DFT results

Within rSCAN, epsilon-Ti2N (-1.6% equibiaxial strain in (001)) is found to have a DOS within ~0.2 eV of EF of 0.457 states/eV per atom.
Within PW91, HfPtSi2 (Pmn21) (-3.6% equibiaxial strain in (001)) is found to have a DOS within ~0.2 eV of EF of 0.333 states/eV per atom.
Within PBEsol, Ge3C (P3m1) (+1.2% equibiaxial strain in (10-10)) is found to have a DOS within ~0.2 eV of EF of 0.159 states/eV per atom, a strain energy Es of 3.029 meV atom⁻¹ and a mean in-plane stress (negative in compression) of 2.401 GPa.
Sb2RuFeO6 (Pmm2) was studied in LDA+U (remark: doubtful), where its DOS within ~0.2 eV of EF equals 0.287 states/eV per atom, its spin polarisation in the vicinity of the Fermi level equals -47.71 % and its largest atomic spin magnetic moment equals 3.598 Bohr magnetons.
Within revPBE, TiMoN2 (P63/mmc) (-2% equibiaxial strain in (0001)) is found to have a DOS within ~0.2 eV of EF of 0.568 states/eV per atom.
FePt2Ni3 (P4/mmm) was studied in PBEsol, where its DOS within ~0.2 eV of EF equals 1.289 states/eV per atom, its spin polarisation in the vicinity of the Fermi level equals -53.08 % and its largest atomic spin magnetic moment equals 2.742 Bohr magnetons.
Within r2SCAN, Pt is found to have a DOS within ~0.2 eV of EF of 1.747 states/eV per atom, an average band velocity magnitude at EF of 4.364 10⁵ m/s, an arithmetic mean of the Voigt and Reuss shear moduli of 49.10 GPa, an aggregate Young's modulus Y (VRH) of 139.0 GPa, an elastic modulus C11 of 331.5 GPa and an elastic modulus C12 of 246.3 GPa. When it is measured, the shear modulus is 62 GPa, the Young's modulus is 170 GPa (fcc), the C11 is 347 GPa (fcc) and the C12 is 251 GPa (cubic, single crystal, 298 K).
Sn (Fm-3m) was studied in LDA, where its DOS within ~0.2 eV of EF equals 0.510 states/eV per atom and its average band velocity magnitude at EF equals 15.40 10⁵ m/s.
Within PBE, MnFeCo3Pd3 (P4mm) (+1.6% equibiaxial strain in (001)) is found to have a DOS within ~0.2 eV of EF of 0.924 states/eV per atom, a spin polarisation in the vicinity of the Fermi level of -65.49 %, a largest atomic spin magnetic moment of 3.713 Bohr magnetons, a strain energy Es of 2.078 meV atom⁻¹ and a mean in-plane stress (negative in compression) of 1.649 GPa.
Within PBE, MoSiC2 (P-4m2) is found to have a DOS within ~0.2 eV of EF of 0.674 states/eV per atom and an average band velocity magnitude at EF of 3.857 10⁵ m/s.
VNbO4 (Cmmm) (at 4 GPa) was studied in PBEsol, where its DOS within ~0.2 eV of EF equals 0.555 states/eV per atom, its spin polarisation in the vicinity of the Fermi level equals 82.22 % and its largest atomic spin magnetic moment equals 1.456 Bohr magnetons.
CsCuI3 (P63/mmc) was studied in WC, where its DOS within ~0.2 eV of EF equals 0.712 states/eV per atom.
Ga2Al2N2AsP (P2) (+1.5% equibiaxial strain in (001)) was studied in LAK (remark: doubtful), where its DOS within ~0.2 eV of EF equals 0.035 states/eV per atom.
FePtPd2 (Fm-3m) was studied in BLYP, where its DOS within ~0.2 eV of EF equals 0.894 states/eV per atom, its average band velocity magnitude at EF equals 2.759 10⁵ m/s, its spin polarisation in the vicinity of the Fermi level equals -33.80 % and its largest atomic spin magnetic moment equals 3.266 Bohr magnetons.
Within PBEsol, D022 VNi3 (I4/mmm) (at 1.5 GPa) is found to have a DOS within ~0.2 eV of EF of 0.654 states/eV per atom and an average band velocity magnitude at EF of 2.760 10⁵ m/s.
Within LDA, MgTiSe3 (Cm) is found to have a DOS within ~0.2 eV of EF of 0.223 states/eV per atom.
Ca2CuO3 (Immm) was studied in r2SCAN, where its DOS within ~0.2 eV of EF equals 0.115 states/eV per atom.
AlSb (Cmcm) (-1.5% uniaxial strain along [010]) was studied in revPBE, where its DOS within ~0.2 eV of EF equals 0.399 states/eV per atom, its strain energy Es equals 0.256 meV atom⁻¹ and its uniaxial stress (tension positive) equals -0.228 GPa.
ReRh (P4/mmm) (+2% uniaxial deformation along [110], cell otherwise fixed) was studied in LDA, where its DOS within ~0.2 eV of EF equals 1.016 states/eV per atom and its average band velocity magnitude at EF equals 4.838 10⁵ m/s.
Within LDA, an ultrathin sheet of TaMoSe4 (in-plane uniaxial ε = -2%, ⊥ shortest lattice translation) is found to have a DOS within ~0.2 eV of EF of 0.652 states/eV per atom, a strain energy Es of 4.240 meV atom⁻¹ and a σ2D (uniaxial, tensile positive) of -2.031 N/m.
Mn3InN (Pm-3m) was studied in revPBE, where its DOS within ~0.2 eV of EF equals 0.797 states/eV per atom, its spin polarisation in the vicinity of the Fermi level equals -29.20 % and its largest atomic spin magnetic moment equals 1.089 Bohr magnetons.
Mo3Fe3Ge2 (Pmmm) (-4.5% uniaxial strain along [100]) was studied in rSCAN, where its DOS within ~0.2 eV of EF equals 0.650 states/eV per atom, its spin polarisation in the vicinity of the Fermi level equals 3.49 % and its largest atomic spin magnetic moment equals 2.769 Bohr magnetons.
MnFe4 (I4/mmm) (+2% biaxial strain in (001), no Poisson relaxation) was studied in SCAN, where its DOS within ~0.2 eV of EF equals 0.753 states/eV per atom, its spin polarisation in the vicinity of the Fermi level equals -55.50 % and its largest atomic spin magnetic moment equals 3.168 Bohr magnetons.
Au2AgSn2 (P3m1) was studied in PBE, where its DOS within ~0.2 eV of EF equals 0.393 states/eV per atom.